Computed values

Mg2CdZn2S5 in I-4m2 / r²SCAN / electronic dielectric constant 4.70 / vibrational part of the static dielectric constant 3.04 / refractive index n 2.17 / refractive index anisotropy (Δn) 0.017 / below-gap reflectance 0.136 / electronic polarizability volume 28.8 Å³ per formula unit
TmMoO<sub>4</sub>F in P2<sub>1</sub>/c / HSE06 / electronic dielectric constant 3.38 / refractive index n 1.84 / refractive index anisotropy (Δn) 0.048 / below-gap reflectance 0.087 / electronic polarizability volume 9.92 Å³ per formula unit
Sr<sub>3</sub>LaP<sub>3</sub> in P2<sub>1</sub>3 / r2SCAN and r2SCAN+rVV10 / electronic dielectric constant 8.69 / vibrational part of the static dielectric constant 14.5 / refractive index n 2.95 / refractive index anisotropy (Δn) 0.000 / below-gap reflectance 0.243 / electronic polarizability volume 33.2 Å³ per formula unit
Mg<sub>4</sub>TiN<sub>4</sub> in P-1 / r²SCAN / electronic dielectric constant 5.37 / vibrational part of the static dielectric constant 6.89 / refractive index n 2.32 / refractive index anisotropy (Δn) 0.075 / below-gap reflectance 0.158 / electronic polarizability volume 15.1 Å³ per formula unit